{"compound": "Ni3Sb2As2", "space_group": "P21/c", "system": "(010) surface, 6.4 Å film", "method": "BEEF-vdW", "average DOS within approximately ±0.2 eV of the Fermi level [states/eV per atom]": 0.976}
{"compound": "PbCdZn2Se4(100) surface", "space_group": "I-4", "system": "9.2 Å slab", "method": "HSE06", "electron affinity [eV]": 3.23}
{"compound": "Ti4Fe4CoIr3In4", "space_group": "P-43m", "method": "OFR2", "remark": "doubtful: it includes the strain energy of another functional's geometry", "mixing enthalpy with respect to F-43m TiFeIrIn and F-43m TiFeCoIn [meV/atom]": 42.87}
{"compound": "Sr2Au3AgGa4", "space_group": "C222", "system": "substitutional copper on the gold site (Cu_Au) (5-fold site), 1 of 9 replaced", "method": "r²SCAN+SOC", "remark": "doubtful: it includes the strain energy of another functional's geometry", "substitution energy E_sub [eV]": 0.91}
{"compound": "KIrF6(11-20) surface", "space_group": "R-3m", "system": "11.4 Å slab", "method": "r²SCAN+rVV10", "ionisation energy [eV]": 7.23}
{"compound": "Cs2ThCl6", "space_group": "Fm-3m", "method": "HSE06", "theoretical widest gap in the density of states around EF [eV]": 6.497, "theoretical HOMO-LUMO energy gap ΔEHL [eV]": 6.497}
{"compound": "TaW3S2Se6", "space_group": "P3m1", "system": "substitutional bismuth on the sulfur site (Bi_S) (site 2 of 2), 1 of 6 replaced", "method": "r²SCAN+D3(BJ)", "substitution energy E_sub [eV]": 2.93}
{"compound": "Ag2HfCl6", "space_group": "P-31m", "system": "sheet, 1 layer", "method": "optB88-vdW", "electron affinity [eV]": 4.49}
{"compound": "Ti3TaGa2C2", "space_group": "P3m1", "system": "(11-20) surface, 7.6 Å film", "method": "r²SCAN+SOC", "remark": "doubtful: it includes the strain energy of another functional's geometry", "surface formation energy [J m⁻²]": 2.62}
{"compound": "MgGe2O3", "space_group": "C2/m", "method": "r²SCANh", "theoretical Eg [eV]": 2.90}
{"compound": "Ba3IrO6(010) surface", "space_group": "C2/m", "system": "9.0 Å slab", "method": "HSE06", "remark": "not the ground state", "maximum spin magnetic moment on a single atom [μ_B]": 1.469}
{"compound": "Cd3HgSeS3", "space_group": "Amm2", "method": "PET-OMat-S (machine-learned potential)", "VRH shear modulus G [GPa]": 16.81, "Young's modulus (Voigt–Reuss–Hill average) [GPa]": 45.32, "highest Γ-point phonon frequency of the simulation cell [cm^-1]": 269.6, "mixing enthalpy with respect to Amm2 Cd3HgS4 and Amm2 Cd3HgSe4 [meV/atom]": 1.015, "Poisson's ratio (Hill)": 0.348, "longitudinal sound velocity vl (polycrystalline) [km s⁻¹]": 3.645}
{"compound": "SrCaRhGa", "system": "(11-20) film, around 11 Å in thickness, indices relative to the ordered structure's axes, outermost Ga exchanged for Al", "method": "PBEsol", "workfunction [eV]": 3.12}
{"compound": "MgZn3O4(100) surface", "space_group": "I4/mmm", "system": "10.6 Å slab", "method": "HISS", "remark": "doubtful: it includes the strain energy of another functional's geometry", "surface formation energy [J m⁻²]": 0.86}
{"compound": "ZrSnS4", "space_group": "Pmc21", "system": "sheet, 1 layer", "method": "r²SCAN+D3(BJ)", "formation enthalpy [eV per atom]": -1.10}
{"compound": "TaRu2RhAl2", "space_group": "P4mm", "system": "neutral aluminum-site vacancy (V_Al) (next to 5 Al, 4 Rh, 4 Ru and 1 Ta), 48-atom simulation cell", "method": "GAM", "average DOS within approximately ±0.4 eV of the Fermi level [states/eV per atom]": 0.640}
{"compound": "Mg2HfPd9", "space_group": "P4/mmm", "system": "neutral Pd-on-Mg antisite, 48-atom cell", "method": "r²SCAN", "mean outward displacement of first-shell atoms from the defect site [angstrom]": -0.013, "largest displacement magnitude among host-lattice atoms [angstrom]": 0.031}
{"compound": "CoAsO4", "space_group": "Imma", "system": "(110) surface, 6.0 Å film", "method": "PBEsol", "electron affinity [eV]": 5.39}
{"compound": "MgZr3", "space_group": "Pmmn", "system": "(100) surface, 10.3 Å film", "method": "PET-OMAD-S (machine-learned potential)", "surface formation energy [J m⁻²]": 1.44}
{"compound": "Sc2Pd4ZnIn", "space_group": "R-3m", "system": "substitutional magnesium on the scandium site (Mg_Sc), 1 of 8 replaced", "method": "r²SCAN", "length of lattice vector a [angstrom]": 4.531, "lattice parameter c [angstrom]": 22.27, "average nearest-neighbor distance at the 14-coordinate dopant site [angstrom]": 2.951, "per-atom volume change ΔV/V0 [%]": -0.604}
{"compound": "NiPdF10", "space_group": "P-1", "method": "rev-vdW-DF2", "net magnetization [μB per atom]": 0.19}
{"compound": "Hf3Zr2C4N", "space_group": "R-3m", "system": "substitutional sulfur on the nitrogen site (S_N), 1 of 4 replaced", "method": "PBEsol", "substitution energy E_sub [eV]": 1.66}
{"compound": "AuAg5Zn6", "space_group": "C2/m", "method": "PET-MAD-S 1.6 (machine-learned potential)", "remark": "doubtful; without LO-TO splitting", "highest optical phonon frequency at Γ [cm^-1]": 169}
{"compound": "Ga4Ge4Te3S", "space_group": "Pm", "method": "r²SCAN+D3(BJ)", "cell volume per atom [Å3/atom]": 26.4}
{"compound": "TaRu3Al2(110) surface", "space_group": "P4/mmm", "system": "8.7 Å slab", "method": "HISS+SOC", "theoretical Eg [eV]": 0.00}
{"compound": "K4AuBr2Cl", "space_group": "P2/m", "method": "LDA", "CBM effective mass [mₑ]": 0.64}
{"compound": "RhCo2NiAl4(10-10) surface", "space_group": "R-3m", "system": "3.5 Å slab", "method": "r²SCAN", "remark": "doubtful: it includes the strain energy of another functional's geometry", "surface formation energy [J m⁻²]": 2.47}
{"compound": "SrCaAu2Zn2(11-20) surface", "space_group": "P-3m1", "system": "6.8 Å slab", "method": "r²SCAN+SOC", "remark": "doubtful", "average DOS within approximately ±0.2 eV of the Fermi level [states/eV per atom]": 0.615}
{"compound": "SrNiSnPb2", "space_group": "I4mm", "method": "r²SCAN", "crystallographic density Dx [g cm⁻³]": 8.529, "average nearest-neighbor distance [angstrom]": 2.750, "length of lattice vector a [angstrom]": 4.883, "lattice parameter c [angstrom]": 11.10, "average distance from Pb to the nearest atom [angstrom]": 2.651, "average distance from Sn to the nearest atom [angstrom]": 2.463}
{"compound": "CsCaMnCl6", "space_group": "C2", "method": "PBEsol", "maximum spin magnetic moment on a single atom [μ_B]": 3.561}
{"compound": "PbHfO3", "space_group": "C2/m", "system": "(110) surface, 3.7 Å film", "method": "HSE06", "ionisation energy [eV]": 6.14}
{"compound": "Sn4Ge9Si3", "space_group": "P1", "system": "neutral silicon self-interstitial (Si_i), 32-atom simulation cell", "method": "SG4", "theoretical HOMO-LUMO energy gap ΔEHL [eV]": 0.000}